N12 run on ordered AgGaTe₀.₅Se₁.₅ in Fmm2 finished: calculated band gap = 0.0 eV
HSE06 run on Cu₂P in Fm3̄m, (111) surface plane, d_slab = 15.6 Å finished: calculated band gap = 0.0 eV
HSE06 run on Hf4NbMoC5N in P1 finished: calculated band gap = 0.0 eV
HISS+SOC run on Sn₂ZrS₆ in P3̄1m, 2D slab, 1-layer finished: calculated band gap = 2.3 eV
r2SCAN run on LaRh2P2 in P4/nmm finished: calculated band gap = 0.0 eV
LDA run on InZnAsSe in R3m (remark: doubtful: the gap is so narrow that the bands may be crossed or inverted) finished: calculated band gap = 0.0 eV
HSE06 run on Al₃CuNi₃ in R3m finished: calculated band gap = 0.0 eV
HSE06+D3(BJ) run on niobium triselenide in P2₁/m finished: calculated band gap = 0.0 eV
HISS run on SiS in Cmc21, sheet, 2 layers finished: calculated band gap = 1.2 eV
HSE06 run on CoCaF₄ in I4₁/a, (001) surface plane, d_slab = 8.2 Å finished: calculated band gap = 5.3 eV
HSE06 run on RbLiSnBr6 in P312 finished: calculated band gap = 3.2 eV
optB86b-vdW run on AlAgTlF₅ in Imm2 finished: calculated band gap = 3.5 eV